{"formula": "B5P2AsSb2", "sg": "R3m", "xc": "r2SCAN", "unit-cell parameter a [Å]": 3.454, "lattice constant c [Å]": 42.43}
{"formula": "chalcopyrite AgAlSe2", "case": "vanadium dopant on an Ag site, 10% V", "xc": "r2SCAN", "unit-cell parameter a [Å]": 6.016, "lattice constant c [Å]": 10.85, "average distance from the dopant site to its 4 nearest neighbors [Å]": 2.597, "volumetric strain based on volume per atom [%]": -0.280}
{"formula": "LaRuIn", "sg": "P-62m", "xc": "r2SCAN", "unit-cell parameter a [Å]": 7.496, "lattice constant c [Å]": 4.242, "theoretical density [g/cm^3]": 8.561, "mean nearest-neighbour distance [Å]": 2.921, "minimum distance between any two atoms [Å]": 2.804}
{"formula": "La2Rh2Pd", "sg": "P4/mbm", "xc": "r2SCAN", "unit-cell parameter a [Å]": 7.448, "lattice constant c [Å]": 3.919, "theoretical density [g/cm^3]": 9.012, "mean nearest-neighbour distance [Å]": 2.807, "minimum distance between any two atoms [Å]": 2.782}